crystal  case  method  remark  result
adsorbate-free AlN(10-10)  reaction GeH4(g) → GeH3* + H* (dissociative adsorption; GeH3 goes to the Al atom and H to the N atom) at two top atoms that face each other across a trough (bare Al and bare N), 1.23 nm² slab cell  ωB97M-V//r²SCAN+rVV10  not checked against measurements  adsorption energy before reaction (negative if bound) -0.57 eV; reaction energy (from the separated reactants to the product) -1.93 eV
third transition state in the aqueous cleavage of the Si-O bond of Si(OH)3-OB(OH)3⁻ (a cluster model of borosilicate glass) by HF2⁻ with NH4⁺  3 further explicit waters, etchant at 1 mol/L, its parts already together, associative path; at this point: Si-O breaks  ωB97M-V/SMD//B3LYP-D4  -  Si-O Wiberg bond order (bond to the leaving group) 0.11; intrinsic atomic orbital charge on the central Si 1.95 e; intrinsic atomic orbital charge on the leaving O -0.77 e